Calculated properties

AlRuO4 (P2/c) by r²SCAN → bulk modulus 234 GPa